{"formula": "orthorhombic Cu9Ni2Y3", "sg": "Immm", "xc": "r²SCAN", "bulk elastic modulus [GPa]": 114}
{"formula": "hexagonal Co4GaTb", "sg": "P6/mmm", "xc": "r²SCAN", "average volume per atom [Å3/atom]": 14.3}
{"formula": "L12 Pt3Y", "xc": "r²SCAN", "r2SCAN electron-phonon resistivity at 300 K in the lowest-resistivity direction [micro-ohm cm]": 14.44, "ratio of the largest to the smallest principal resistivity calculated with r2SCAN": 1.00, "phonon contribution to the resistivity at 77 K (Ziman formula, r2SCAN meta-GGA) [micro-ohm cm]": 2.85, "temperature coefficient of the phonon-limited resistivity at 300 K in r2SCAN [% per K]": 0.347, "Drude momentum relaxation time at T = 300 K calculated with r²SCAN [fs]": 13.4, "unscreened plasma frequency ω_p from the r²SCAN functional [eV]": 5.04}
{"formula": "BeZnSi2P4", "sg": "I-4", "xc": "G₀W₀@r²SCAN, with spin-orbit coupling where it matters, averaged at 300 K, over all directions", "average electron effective mass (G0W0) [m_0]": 0.371}
{"formula": "monoclinic Ca3MoO6", "sg": "P21/c", "xc": "r²SCAN", "remark": "without LO-TO splitting", "highest phonon wavenumber at q = 0 (without LO–TO splitting) [cm-1]": 780}
{"formula": "rhombohedral CoNd2S", "sg": "R-3m", "xc": "r²SCAN", "density [g/cm^3]": 6.47, "energy above the lowest-energy combination of other phases [meV atom⁻¹]": 222, "Fermi-level density of states [per eV per atom]": 0.45}
{"formula": "hexagonal FLaTe", "sg": "P63/mmc", "case": "(21-30) facet", "xc": "r²SCAN", "E_surf [J/m2]": 0.59}
{"formula": "hexagonal CsDyO2", "sg": "P63/mmc", "xc": "r²SCAN", "shear modulus G [GPa]": 45, "tensile modulus [GPa]": 115}
{"formula": "ZrCu5", "sg": "F-43m", "case": "wavelength: 633, thickness: 10", "xc": "GGA-PBEsol", "lowest plasma energy ħω_p over all polarisations [eV]": 3.92, "E_p,mid/E_p,max of the three principal plasma energies": 1, "reflectance R at λ = 633 nm [%]": 63, "plasmonic FOM (−Re ε/Im ε) at 633 nm": 0.27, "lightness in CIE L*a*b* colour space": 81, "a*": 4}
{"formula": "tetragonal AlAuSe2", "sg": "I-42d", "xc": "G₀W₀@r²SCAN (with r²SCAN's spin-orbit coupling added)", "calculated min. direct gap (G0W0, incl. SOC) [eV]": 1.27, "calculated energy of the minimum direct gap above E_g in G₀W₀ with SO coupling [eV]": 0.00}
{"formula": "tetragonal InLa2Ni2", "sg": "P4/mbm", "xc": "r²SCAN, from the Fermi surface", "average plasma frequency ω_p [eV]": 3.62}
{"formula": "cubic GaRu2Tc", "sg": "Fm-3m", "case": "(110) facet", "xc": "r²SCAN", "E_surf [J/m2]": 2.43}